At the HSE06 hybrid DFT level, Tl2Fr2I3Br (Pm, No. 6) shows a mixing enthalpy with respect to R-3m FrTlBr2 and R-3m FrTlI2 of 4.407 meV/atom.